Computed values

Within r²SCAN+U, the Fe5Na4Ge4Si3O24(1-10) surface [#1] (on: anion) is found to have a H adsorption energy at an anion site of -2.38 eV.

The (100) surface of manganese titanium oxide (MnTiO4) [#65] (on: anion) was studied in r²SCAN, where its H adsorption energy at an anion site equals -1.25 eV.

Within r²SCAN, the (010) surface of copper indium niobium oxide (CuIn4Nb5O20) [#13] is found to have a H adsorption energy at an anion site of -2.37 eV.

The (001) surface of MnTi23O48 [Cm] (on: anion) was studied in r²SCAN+U, where its H adsorption energy at an anion site equals -2.01 eV.

Within r²SCAN+U, the double perovskite MnNiY2O6(112) surface (on: anion) is found to have a H adsorption energy at an anion site of -1.88 eV.

The (100) surface of manganese hafnium titanium oxide (MnHfTi4O12) [#65] (on: anion) was studied in r²SCAN+U, where its H adsorption energy at an anion site equals -2.92 eV.

Within r²SCAN+U, the (001) surface of CrTi23O48 [P1] is found to have a H adsorption energy at an anion site of -1.17 eV.

Within r²SCAN+U, the (010) surface of KCoP2O7 [P21/c] (on: anion) is found to have a H adsorption energy at an anion site of -2.45 eV.

Within r²SCAN+U, the (001) surface of La12Ni8O27 [Cm] (on: anion) is found to have a H adsorption energy at an anion site of -1.19 eV.

Within r²SCAN+U, the γ′-V2O5(100) surface (on: anion) is found to have a H adsorption energy at an anion site of -0.85 eV.

Within r²SCAN, the (001) surface of barium molybdenum oxide (Ba29MoO32) [#65] (on: anion) is found to have a H adsorption energy at an anion site of -0.27 eV.

Within r²SCAN+U, the (011) surface of lanthanum nickel iridium oxide (La2NiIrO6) [#14] is found to have a H adsorption energy at an anion site of -1.15 eV.

Within r²SCAN+U, the FeLiB2O5(01-1) surface [#2] (on: anion) is found to have a H adsorption energy at an anion site of -1.06 eV.

The (001) surface of potassium sodium ruthenium oxide (K3NaRu2O8) [#15] was studied in r²SCAN, where its H adsorption energy at an anion site equals -0.36 eV.

The (11-20) surface of sodium calcium iridium oxide (NaCa3IrO6) [#167] (on: anion) was studied in r²SCAN, where its H adsorption energy at an anion site equals -1.07 eV.

Within r²SCAN, the (100) surface of copper scandium niobium oxide (CuSc4Nb5O20) [#13] is found to have a H adsorption energy at an anion site of -2.01 eV.

The (02-21) surface of cerium bismuth thorium oxide (Ce8BiTh3O24) [#164] (on: anion) was studied in r²SCAN, where its H adsorption energy at an anion site equals -2.70 eV.

Within r²SCAN+U, the (010) surface of sodium tungsten oxide (Na15W4O20) [#2] (on: anion) is found to have a H adsorption energy at an anion site of -2.72 eV.

The (121) surface of praseodymium chromium oxide (PrCrO3) [#62] was studied in r²SCAN+U, where its H adsorption energy at an anion site equals -0.34 eV.

Within r²SCAN+U, the (310) surface of MnTi2O6 [Pbcn] (on: anion) is found to have a H adsorption energy at an anion site of -1.81 eV.

Within r²SCAN+U, the (010) surface of yttrium tungsten oxide (YWO4) [#65] is found to have a H adsorption energy at an anion site of -0.43 eV.

Within r²SCAN, the Ge3Nb3O14(010) surface [#2] (on: anion) is found to have a H adsorption energy at an anion site of -3.14 eV.

Within r²SCAN+U, the (10-10) surface of Ca3Fe3SbSi2O14 [P321] is found to have a H adsorption energy at an anion site of -0.94 eV.

The (112) surface of Sm2MnScO6 [P-1] (on: anion) was studied in r²SCAN+U, where its H adsorption energy at an anion site equals -1.01 eV.